Crystal, Symmetry, Functional, Remark, Formation energy [eV per atom]
In₂Ga₅N₄As₃, "Cm, #8", OFR2, -, -0.23
Ca₃SrTaNbO₉, "P3m1, #156", r²SCAN+D3(BJ), -, -3.11
Ru₂Rh, "P6̄m2, #187", DFT-HSE06, -, 0.02
Sc₆Sn₂C, "P3̄m1, #164", r²SCAN+rVV10, -, -0.72
ScInCO, "R3̄m, #166", MS0, doubtful: it includes the strain energy of another functional's geometry, -1.16
BaSrPBr, "R3m, #160", PET-OMAD-S (machine-learned potential), -, -1.60
CdHgZnTe₃, "Cm, #8", rMS-RPBEl, doubtful: it includes the strain energy of another functional's geometry, -0.36
Ba₃GeSn₂O₉, "P3̄m1, #164", DFT-r2SCAN, -, -2.42
Sc₆SiGe₂Se₃, "C2/m, #12", DFT-PBEsol, -, -1.28
In₃GaTe₂SeS, "Cm, #8", optB86b-vdW, doubtful: it includes the strain energy of another functional's geometry, -0.39
LiNbIrGa, "F4̄3m, #216", RPA@r²SCAN, -, -0.62
PtPdSi, "P4/nmm, #129", r²SCAN-L, -, -0.50
SrMg₃Ga, "Cmcm, #63", PET-MAD-S 1.6 (machine-learned potential), -, -0.18
KIrS₂, "R3̄m, #166", DFT-r2SCAN, -, -0.55
TiSi₂O₆, "P3̄1m, #162", DFT-PBEsol, -, -2.86
CsRb4F5, C2/m, r²SCAN+D3(BJ), doubtful: it includes the strain energy of another functional's geometry, -2.91
Na₃CrH₆, "R3̄, #148", DFT-PBEsol, -, -0.15
ZnSnBr6, R-3, DFT (LDA), -, -0.95
Sn2Y2Cu2As3P, Cm, PET-MAD-S 1.6 (machine-learned potential), -, -0.70
TiMnCoGe, "F4̄3m, #216", DFT-PBEsol, -, -0.51
GaBiIn₂S₆, "Cm, #8", PBEsol+D3(BJ), -, -0.59
BiIn₃Se₆, "Pm, #6", r²SCAN+D3(BJ), -, -0.61
Ga₂Al₄P₃As₃, "P3m1, #156", DFT-PBEsol, -, -0.44
SrZrSb, "I4/mmm, #139", DFT-PBEsol, -, -0.74
Y₃Au₃Ag₃AlGa₂, "Imm2, #44", DFT-HSE06, -, -0.56
Al₅P₃As₂, "R3m, #160", DFT (LDA), doubtful: it includes the strain energy of another functional's geometry, -0.54
CaRu2BGe2, P4/mmm, DFT-PBEsol, -, -0.47
Cs₃RbNa₂P₂, "P3m1, #156", DFT-HSE06, doubtful: it relaxed to a cell whose proportions differ from the given one's by over 8%, -0.25
LaGaSe₂, "P2₁/m, #11", PET-OMAD-S (machine-learned potential), -, -1.33
InSeO₃F, "P2₁/m, #11", SevenNet-l3i5 (machine-learned potential), -, -1.41
SrCuAs, "P6₃/mmc, #194", PBEsol+D3(BJ), -, -0.83
InGa₄N₅, "I4̄m2, #119", DFT-PBEsol, -, -0.43